{"compound": "Mo", "space_group": "Im-3m", "system": "Li on Mo's site", "method": "RPBE on r2SCAN geometries", "remark": "not checked against measurements", "solution energy (against bulk Li) [eV]": 1.10}
{"compound": "neutral V atom interacting with a neutral Bi atom in vacuum", "system": "lowest-energy state found, classical scattering from the repulsive branch, as a function of c.m. collision energy", "method": "scalar-relativistic CCSD(T)", "remark": "not checked against measurements; less sure, as one determinant describes the pair poorly", "momentum-transfer cross section (at 100 eV) [Å²]": 5.04, "momentum-transfer cross section (at 300 eV) [Å²]": 3.10, "momentum-transfer cross section (at 1000 eV) [Å²]": 1.66, "momentum-transfer cross section (at 3000 eV) [Å²]": 0.891}